Within r²SCAN, a Zn atom (neighbours O at 1.93, 1.98, 2.05 and 2.20 Å; nearest metal Ga at 2.78 Å; 1.87 Å from the defect) at an O vacancy (charge +1; the missing O was bonded to 1 In, 1 Ga and 2 Zn; nearest metals Zn at 1.9 Å, Ga at 2.0 Å, In at 2.5 Å, Zn at 2.9 Å and Ga at 3.7 Å) in a-InGaZnO4 (cooling rate 3 K/ps) (remark: a learned potential made the glass; this form is never the stable one in HSE06) is found to have an atomic s spin population ρ_s in the PAW sphere of 0.008 electrons, a l = 1 projected spin population in the atom's PAW augmentation sphere of 0.013 electrons and a local d spin magnetization in the PAW sphere of 0.023 electrons.